DFT results

compound  symmetry  case  functional  result  lab value
CeFe10Al2  C2/m  -  DFT-r2SCAN  ΔE_f -0.05 eV atom⁻¹  -
LiSr3SbO6  R-3c  -  DFT-r2SCAN  calculated band gap 4.06 eV  -
BaMn2GeAs  P4/mmm  -  DFT-r2SCAN  largest atom-resolved magnetic moment 3.92 Bohr magnetons; magnetization 0.00 T; modulus of the electron spin polarization P(E_F) 0.0 %; energy advantage of parallel spin alignment over the best alternative arrangement -213 meV per magnetic atom  -
LaV2OF5  P4/mmm  -  r2SCAN+U  magnetization M 0.00 μ_B/atom  -
Cr2GeC MAX phase  -  -  DFT-r2SCAN  ρ 6.57 g/cm³; energy relative to competing phases -10 meV atom⁻¹; cohesive energy per atom 4.66 eV atom⁻¹; Fermi-level density of states 0.71 per eV per atom  density = 6.88 g/cm³ (theoretical density from lattice parameters)
BeSiN2  P3m1  -  DFT-r2SCAN  ρ 3.22 g/cm³; cohesive energy per atom 5.73 eV atom⁻¹  BeSiN2 (wurtzite, P63mc): density = 3.24 g/cm³ (calculated from lattice parameters, X-ray)
Ag2SrSnTe4  I222  -  DFT-r2SCAN  ρ 5.83 g/cm³; energy relative to competing phases 46 meV atom⁻¹; cohesive energy per atom 3.07 eV atom⁻¹  -
Ta3ReB4  Immm  -  DFT-PBE  shear modulus G 157.7 GPa; elastic modulus 396 GPa  -
Cs2NbVBr6  P-3m1  transition: Néel  r2SCAN linear response  Curie-Weiss temperature from linear response -456 K  -
Zr3Nb11C4  P4mm  -  DFT-r2SCAN  ρ 7.84 g/cm³; energy relative to competing phases 50 meV atom⁻¹; cohesive energy per atom 6.96 eV atom⁻¹; Fermi-level density of states 0.83 per eV per atom  -
Bi4O7  P2_1  -  DFT-r2SCAN  magnetization M 0.00 μ_B/atom  -
RaZnTe2  I-4m2  -  DFT-r2SCAN  ρ 6.59 g/cm³; cohesive energy per atom 3.05 eV atom⁻¹  -